Calculated properties

- InGaZnO₄ in a low-density amorphous state at 4.75 g/cm³, In atom (with a share of the trapped electrons; neighbours O at 2.19 and 2.44 Å; nearest metal Zn at 3.35 Å; 2.91 Å from the defect) at an O vacancy holding one H (charge -1; as H on metal; the missing O was bonded to 3 In; nearest metals In at 2.0 Å, In at 2.6 Å, In at 2.9 Å, Zn at 3.1 Å and In at 3.6 Å): LAK on r2SCAN geometries (remark: such values missed their lab check, which had only other elements; a learned potential made the glass; metals trap two of the electrons, and in HSE06 such forms are almost never as stable as charge +1) quadrupole coupling constant C_Q of ¹¹⁵In -288 MHz, asymmetry ηQ of the quadrupole coupling tensor 0.76